With DFT-LDA, we obtain for Ga5Al3Se6S2 (P3m1) (+1% biaxial strain in the (0001) plane) an electron band mass of 0.15 m₀.

With PET-OMat-S (machine-learned potential), we obtain for VCo2 (P-3m1) a K0 of 178 GPa.

Calculations on Mn2Ir2SnSi (Pmn21) with PET-OMat-S (machine-learned potential) yield a volume of 15.5 Å³/atom.

With PET-OMAD-S (machine-learned potential), we obtain for RbLiH2 (P4/mmm) a volume of 18.9 Å³/atom.

Calculations on Pt2CuAl2 (P3m1) with EAM (force field) yield an elastic modulus C11 of 119.9 GPa, an elastic modulus C12 of 129.9 GPa, an elastic modulus C13 of 85.40 GPa, an elastic modulus C33 of 158.2 GPa and an elastic modulus C44 of 13.87 GPa.

With GGA-PBE, we obtain for Sr2ZrHfO6 (P4/mmm) (on the lattice of Sr2ZrTiO6) an average nearest-neighbor distance ⟨dNN⟩ of 2.195 Å and an average of the 6 shortest interatomic distances from the Hf site of 2.030 Å.

With PBE+U, we obtain for Sb2Fe2Ga2O9 (Pbam) a formation energy from the elements of -1.91 eV per atom.

With revPBE, we obtain for TiGeSi4N8 (F-43m) (remark: doubtful) an electron band mass of 2.02 m₀.

With PBE+D3(BJ), we obtain for VReS4 (P-3m1) a volume of 16.4 Å³/atom.

Calculations on CoPt3Si8 (Cmmm) with r2SCAN meta-GGA yield a calculated band gap of 0.00 eV.

Calculations on Y3BiO4Se2 (Amm2) (+1% (010) biaxial strain, out-of-plane dimension fixed) with revPBE (remark: doubtful: the k-points may have missed a band edge, or a crossing of bands) yield a calculated band gap of 1.74 eV.

With HSE06 hybrid DFT, we obtain for Ca2TiMnO6 (Fm-3m) (in the Sr2TiMnO6 lattice) a largest atomic spin magnetic moment of 2.853 Bohr magnetons.

Calculations on BiAs3Se2Te4 (Imm2) (on the lattice of BiSb3Se2Te4) with r2SCAN meta-GGA yield a DOS near EF (about ±0.2 eV) of 0.486 states/eV per atom.

Calculations on an ultrathin sheet of HfWSe2Te2 with GGA-PBEsol yield an average nearest-neighbor distance ⟨dNN⟩ of 2.633 Å, a distance between the outermost atomic planes of 3.527 Å, a unit-cell parameter a of 3.568 Å, a lattice parameter b of 6.143 Å and an average of the 6 shortest interatomic distances from the W site of 2.659 Å.

With PET-OMat-S (machine-learned potential), we obtain for Cr4NbN5 (Immm) a formation energy from the elements of -0.54 eV per atom.

With GGA-PBEsol, we obtain for Fe3Co7 (Amm2) (-1% biaxial strain in the (001) plane) (remark: doubtful) a spin polarisation of the electronic states near the Fermi level of -24.26 % and an energy relative to the unstrained structure of 2.523 meV per atom.

With r2SCAN meta-GGA, we obtain for In3AlAs4 (Cm) (Cm ordered phase, 46% dissimilar pairs) a theoretical density of 5.174 g/cm^3, an average nearest-neighbor distance ⟨dNN⟩ of 2.540 Å, a unit-cell parameter a of 14.69 Å, a lattice parameter b of 8.478 Å, a c-axis length of 7.341 Å and an angle between the a and c axes of the conventional cell of 109.5 degrees.

With HSE06@PBE, we obtain for InGa7Se7S (P3m1) (under +1.5% shear between [1-100] and [0001]) a calculated minimum direct band gap of 1.609 eV.

With r2SCAN meta-GGA, we obtain for LiCaBr3 (Pm-3m) an electron band mass of 0.49 m₀.

Calculations on wurtzite aluminium phosphide with HSE06 hybrid DFT yield a calculated band gap of 2.67 eV. Measurements on AlP (zincblende, F-43m) find a band gap of 2.42 eV (300 K, indirect).

With GGA-PBE, we obtain for Ta2CN (Pmma) a theoretical density of 14.52 g/cm^3, an average nearest-neighbor distance ⟨dNN⟩ of 2.188 Å, a unit-cell parameter a of 6.300 Å, a lattice parameter b of 3.148 Å and a c-axis length of 8.944 Å.

Calculations on Ti2V2Mn2FeCo (P4mm) (+2% uniaxial strain along [001], other dimensions held) with GGA-PBEsol yield a DOS near EF (about ±0.2 eV) of 0.634 states/eV per atom, a spin polarisation of the electronic states near the Fermi level of 31.62 %, a largest atomic spin magnetic moment of 0.608 Bohr magnetons, an energy relative to the unstrained structure of 5.316 meV per atom and a uniaxial stress σ (positive in tension) of 7.341 GPa.

With GGA-PBEsol, we obtain for Sr2ZrNbO6 (P4/mmm) a theoretical density of 5.580 g/cm^3, an average nearest-neighbor distance ⟨dNN⟩ of 2.192 Å, a unit-cell parameter a of 4.075 Å, a c-axis length of 8.160 Å and an average of the 5 shortest interatomic distances from the Nb site of 2.021 Å.

Calculations on indium(III) nitride (-3% (10-10) biaxial strain) with GGA-PBE yield a c-axis length of 5.617 Å, a theoretical density of 6.881 g/cm^3, an average nearest-neighbor distance ⟨dNN⟩ of 2.162 Å, a shortest In–X distance (X in the first shell) of 2.162 Å, a longest In–neighbour distance in the first coordination sphere of 2.169 Å and a strain component in the direction normal to (10-10) of 2.655 %. As measured, unstrained InN (P63mc) has a = 3.54, c = 5.7 Å and a density of 6.88 g/cm³.